First-principles data

crystal & space group & case & functional & remark & result \\
\hline
the 180° domain wall on (11-20) in wurtzite GaN & - & the armchair inversion boundary, at -3% biaxial strain across the polar axis & HSE06 on r²SCAN+rVV10 geometries & not checked against measurements & domain wall energy 430.6 mJ/m²; DW migration barrier (whole wall, one step) 403.2 mJ/m² \\
HgIn & #166 & structure optimized with r2SCAN & PBEsol + Boltzmann transport with a constant mean free path & the same calculation in r2SCAN missed its lab check & ordinary R$_H$ (B ∥ a, B → 0, 295 K) -0.438 ×10⁻¹⁰ m³/C; ordinary Hall coefficient R$_0$ in the low-field limit (T = 295 K, H ∥ c, negative for electrons) -0.417 ×10⁻¹⁰ m³/C; ordinary R$_H$ at 295 K (low-field limit, directional average, negative if electron-like) -0.431 ×10⁻¹⁰ m³/C \\
amorphous In-Ga-Zn-O (In:Ga:Zn = 5:1:3) & - & O atom (neighbours Ga at 1.85 Å (which has 4 O), Ga at 1.86 Å (4 O), In at 2.20 Å (6 O)), defect-free quenched configuration #2, spectral broadening 1 eV, measured ZnO peak used as the energy calibration standard & LAK with a full core hole on r²SCAN geometries & not checked against measurements; a learned potential made the glass & maximum cross-section σ$_{max}$ of the 1st of 2 O K-edge absorption peaks 1.03 Mb; oxygen K-edge photoabsorption cross section at peak 2 of 2 0.34 Mb \\
gas-phase dissociative electron attachment e⁻ + MoO2(OMe)2 → MoO2(OMe)⁻ + OCH3 & - & - & r²SCAN-D4//ωB97X-D3(BJ) & not checked against measurements & E$_{th}$ (thermochemical, 0 K) 2.55 eV \\
bare W(110) & - & reaction C2H3O2* + H2O → AcOH + OH* at a full inhibitor layer of acetic acid (bound by AcOH → C2H3O2* + ½ H2; 7.4 per nm²), 1.48 nm² cell & rev-vdW-DF2//r²SCAN+rVV10 & r2SCAN+rVV10 missed its lab check on layers' densities and losses; a higher saddle may lie on the way; an unconfirmed saddle & activation energy from the adsorbed state 2.29 eV; ΔE‡ relative to the separated reactants 2.13 eV \\
otherwise H-covered 4H-SiC(000-1) & - & reaction C2H4(g) → C2H4* (addition to dangling bonds; one C atom bonds to the bare site) at a bare C atom, a neighbouring C bears H, 0.98 nm² cell & ωB97M-V//r²SCAN+rVV10 with a CCSD(T) cluster correction & not checked against measurements & E$_{ads}$ of the unreacted molecule (negative = bound) -0.22 eV; energy change on going from the separated reactants to the product -0.91 eV \\
interstitial H in amorphous In-Ga-Zn oxide (In:Ga:Zn = 2:2:1) & - & 168-atom sample no. 1, Fermi level at the conduction band minimum, against ½H2 & DD-PBE0 & a learned potential made the glass; not checked against measurements; includes a lasting rearrangement of the glass & formation energy of the charge -1 defect at its most stable site as an OH group with two electrons trapped alongside 0.18 eV \\
gaseous GeHFCl2 & - & name: dichlorofluorogermane & ωB97M-V without VV10//ωB97X-D3(BJ) & not checked against measurements & static electronic polarizability (α$_{xx}$ + α$_{yy}$ + α$_{zz}$)/3 8.47 Å³ \\
reaction Al(CH3CH(CH2)CH3)2(CH2CHCH2)* → Al(CH3CH(CH2)CH3)(CH2CHCH2)* + CH3CH(CH2)CH3* on Al/Ni-terminated NiAl(110) & - & - & rev-vdW-DF2 & the barrier may be far too high, as the path may not begin at the reactant's lowest pose & Al-C bond length in the transition state (breaking bond) 2.88 Å; modulus of the imaginary harmonic frequency of the transition structure on a rigid slab 85 cm^-1; q$_{Bader}$(ads) at the TS -0.06 e; ΔZPE‡ (forward) -0.04 eV \\
hydroxylated anatase TiO$_2$(001) (4.7 nm⁻² terminal OH) with 0.8 nm⁻² adsorbed HCl & - & surface unit cell of 1.28 nm² & r²SCAN+rVV10 & a rebuilt layer, which a real surface needn't reach & mean net atomic charge (Bader) of added H with 1 O neighbors 0.60 e; d_H-O (avg.), added H bound to 1 O 0.966 Å \\
α-quartz silicon(IV) oxide & - & Ga atom occupying a Si lattice site, charge -1, atom: O with 1 Si at 1.58 Å and 1 Ga at 1.82 Å, 1.8 Å from the defect & HSE06 ΔSCF on r²SCAN geometries & such values missed their lab check & O 1s core-level shift (CLS) referenced to the ideal bulk crystal -2.35 eV \\
gaseous S(NEt2) & - & name: (diethylamido)sulfur & ωB97M-V//ωB97X-D3(BJ) & not checked against measurements & EA_ad 1.24 eV \\
tetragonal (P42/nmc) HfO2 with Si on 6.25% of the cation sites & - & clamped to the polar phase's (001) plane at -1% biaxial strain, in its own lowest orientation, one quasi-random Hf30Si2O64 cell & r²SCAN+rVV10 & not checked against measurements; the tetragonal cell is distorted, and is tetragonal only on average & shortest pseudocubic lattice parameter 4.938 Å; second-longest pseudocubic lattice parameter 5.070 Å; longest edge of the pseudocubic cell 5.217 Å \\
V_N defect in the TiN(001)–a-Ta$_2$O$_5$–TiN(001) sandwich & - & within the electrode, d = 4.2 Å from interface 1, site with 6 Ti bonds, 8.6×10¹³ cm^-2 & r²SCAN & one site in one model; not checked against measurements & E^f at E$_F$ of the metal electrode, vs. N$_2$ molecules 2.96 eV \\
an isolated pair of neutral Li and Co atoms & - & lowest electronic state found, classical scattering by the repulsive part of the potential, by centre-of-mass energy & scalar-relativistic LDA & not checked against measurements & cross section for momentum transfer at an energy of 100 eV 1.39 Å²; cross section for momentum transfer at an energy of 300 eV 0.717 Å²; cross section for momentum transfer at an energy of 1000 eV 0.297 Å²; cross section for momentum transfer at an energy of 3000 eV 0.114 Å² \\
low-density amorphous InGaZnO$_4$ (5.53 g/cm³) & - & Ga atom (neighbours O at 1.80, 1.82 and 1.95 Å; H at 1.59 Å; nearest metal Zn at 3.00 Å; 1.59 Å from the defect) at an O vacancy holding one H (charge -1; as H on metal; the missing O was bonded to 1 Ga and 2 Zn; nearest metals Ga at 1.8 Å, Zn at 2.1 Å, Zn at 2.6 Å, In at 2.9 Å and Ga at 3.1 Å) & r²SCAN ΔSCF & not checked against measurements; a learned potential made the glass; the structure isn't a minimum in HSE06; it may ionize in a larger cell; metals trap two of the electrons, and in HSE06 such forms are almost never as stable as charge +1; includes a lasting rearrangement of the glass; without the cell's charged background, about 0.2 eV higher per unit of positive charge & Ga 2p core-level binding energy shift relative to the Ga average in the defect-free film -0.14 eV \\